[r2SCAN] Au2ClCs2HRb2 in P2/m: highest zone-centre vibration of the computed cell = 512.6 cm⁻¹, energy of mixing from Cs4Au2HCl and Rb4Au2HCl in the P2/m structure = 4.124 meV/atom